Calculated properties

CrPt3Se8 (C2/m) by vdW-DF-cx (remark: doubtful: it includes the strain energy of another functional's geometry) => E_f -0.36 eV/atom
InAl2GaAs2Sb2 (Cm) by PET-MAD-S 1.6 (machine-learned potential) => E_f -0.34 eV/atom
Na2CuCl3 (I4/mmm) by MACE-MPA-0 (machine-learned potential) => E_f -1.35 eV/atom
Sc4PdAu2Ga (R-3m) by r2SCAN-L => E_f -0.74 eV/atom
Nb5Pd2 (I4/mmm) by MACE-MPA-0 (machine-learned potential) => E_f -0.21 eV/atom
Cr2Cu3Ge (P6_3/mmc) by WC (remark: not the ground state) => E_f 0.25 eV/atom
Li2CuPS4 (Pc) by DFT (PBEsol) => E_f -0.75 eV/atom
MgZr4In5 (P4/mmm) by r2SCAN meta-GGA => E_f -0.37 eV/atom
Ti2WC2 (P4/mbm) by r2SCAN meta-GGA => E_f -0.46 eV/atom
V3Ir2 (P4/mmm) by PET-OMat-S (machine-learned potential) => E_f -0.40 eV/atom
MnIr4CuAl2 (P4/mmm) by GAM => E_f -0.50 eV/atom
KAlTe2 (I4/mcm) by r2SCAN+D3(BJ) (remark: doubtful: it includes the strain energy of another functional's geometry) => E_f -0.95 eV/atom
MgSc3C (Cmmm) by MACE-MPA-0 (machine-learned potential) => E_f -0.33 eV/atom
Ti3Ru2Cu (I4/mmm), I4/mmm order with 56% unlike pairs by DFT (PBEsol) => E_f -0.50 eV/atom
V4Mn5O12 (C2/c) by DFT-LDA (remark: doubtful: it includes the strain energy of another functional's geometry) => E_f -1.99 eV/atom
Ga2Al2N3P (Cm) by PET-OMAD-S (machine-learned potential) => E_f -0.68 eV/atom
TiNbPd4 (C2/m) by DFT (PBEsol) => E_f -0.54 eV/atom
MgAu2SnSe4 (I-4) by DFT (PBEsol) => E_f -0.34 eV/atom
BaCuAsF (P4/nmm) by DFT (PBEsol) => E_f -1.78 eV/atom
Y4CGa2 (I4/mmm) by r2SCAN+D3(BJ)-ATM => E_f -0.59 eV/atom
Ba3La3LuO9 (R3) by SevenNet-l3i5 (machine-learned potential) => E_f -3.09 eV/atom
CaIrNi (Imma) by DFT (PBEsol) => E_f -0.36 eV/atom
Ni2Pd4Au3In3 (P3m1) by DFT-LDA (remark: doubtful: it includes the strain energy of another functional's geometry) => E_f -0.23 eV/atom
Co3Zn (Imm2) by DFT (PBEsol) => E_f 0.05 eV/atom